When orthorhombic Sn$_2$IF$_3$ (space group No. 63) is calculated with DFT (r2SCAN), the Sn 5s orbital occupancy per atom is 1.8, the normalized first moment of the occupied Sn 5s projected density of states about the VBM is -4.41 eV, the Sn 5p orbital occupancy per atom is 1.0, the normalized first moment of the occupied Sn 5p projected density of states about the VBM is -4.07 eV, the I 5p orbital occupancy per atom is 5.4 and the normalized first moment of the occupied I 5p projected density of states about the VBM is -1.25 eV. When orthorhombic SrCaPd$_2$Sn$_4$ (space group No. 38) is calculated with DFT (r2SCAN), the reflectance at 450 nm is 51 %, the reflectance at 550 nm is 49 %, the reflectance at 633 nm is 47 % and the reflectance at 650 nm is 47 %. When rhombohedral Rb$_3$Np$_3$ZrSe$_8$ (space group No. 166) is calculated with hybrid DFT (HSE06), the calculated minimum direct energy gap is 1.32 eV. We ran r²SCAN+U on tetragonal K$_3$Ni$_2$F$_7$ (space group No. 139) and found that its largest on-site spin moment (sphere-integrated) is 1.73 μ_B.